Simulation summary

SevenNet-0 (machine-learned potential) run on MgHf2O5 (Cmcm) finished: energy of formation = -3.36 eV/atom
LDA run on ScMoO2 (10-10) surface (R-3m), d_slab = 4.4 Å (remark: doubtful) finished: density of states within about 0.2 eV of the Fermi level = 0.301 states/eV per atom
r²SCAN+SOC run on Sr2MgZn (110) surface (P4/mmm), d_slab = 5.5 Å finished: calculated band gap = 0.00 eV
r²SCAN+rVV10 run on Zr2S3Se (C2/m), two-dimensional (2D) nanosheet, layer count 1 finished: cleavage energy = 0.26 J/m2